First-principles data

Compound; Symmetry; Case; Functional; Remark; Result
CaLa2ZrO6; P21/c; (010) surface, 12.0 Å film; PBEsol; -; ionization energy 5.36 eV
orthorhombic Zr5CN4(010) surface; Immm; 9.1 Å thick film; AM05; -; electron work function 2.12 eV
orthorhombic Zn3Se2Te; C222; neutral selenium vacancy (site 1 of 3), 24-atom supercell; PBEsol0; -; "computed maximum gap around the Fermi energy 2.686 eV; computed occupied-unoccupied gap 2.686 eV"
orthorhombic La3Co(100) surface; Pnma; 10.4 Å thick film; r2SCAN; -; electron work function 2.95 eV
orthorhombic BaAu2SiS2Se2; P21212; -; r2SCAN; -; electron band mass 0.30 m_0
orthorhombic AuAsTe(010) surface; Pnma; 9.0 Å thick film; HSE06; doubtful: this k-mesh is coarse for a metal; electron affinity (EA) 4.81 eV
cubic Sr3Ta4O12; Im-3; calcium substitutional on strontium, 1 in every 6 substituted; r2SCAN; -; near-Fermi-level density of states (DOS, window half-width ≈ 0.4 eV) 0.166 states/eV per atom
monoclinic Ba4PoI4; C2/m; -; r2SCAN; -; formation enthalpy -1.90 eV atom⁻¹
monoclinic Mg5YAg6(001) surface; P2/m; 7.1 Å thick film; HSE06; doubtful; near-Fermi-level density of states (DOS, window half-width ≈ 0.2 eV) 0.499 states/eV per atom
orthorhombic HfFe6Ga6; Immm; neutral iron vacancy (site 2 of 2), supercell size: 26 atoms, reference: pure elements; r2SCAN; -; ΔEf 1.77 eV
cubic zirconium vanadate; Pa-3; gallium substitutional on zirconium, 1 in every 4 substituted; HSE06; doubtful: it includes the strain energy of another functional's geometry; substitutional energy 8.74 eV
tetragonal Ca3PClBr2; P4/mmm; -; PBEsol+D3(BJ); -; atomic volume 26.3 A^3/atom